Crystal; System; Method; Remark; Vertical level above valence band of amorphous In2O3 (charge 0 to -1) [eV]; Relaxation energy after the vertical transition (charge 0 to -1) [eV]; Vertical level above valence band of amorphous In2O3 (charge -1 to 0) [eV]; Relaxation energy after the vertical transition (charge -1 to 0) [eV]; Mass-weighted displacement ΔQ between the charge states (0/-1) [amu^½ Å]
In on Hf's site near the interface of amorphous HfO2 on amorphous In2O3; 0.4 Å into the amorphous HfO2 from interface 1, at a site bonded to 6 O; HSE06; "one site in one model; a metastable level; not converged with the cell's size; this method missed its lab check; includes rebonding"; 2.80; 1.63; 0.07; 1.10; 9.4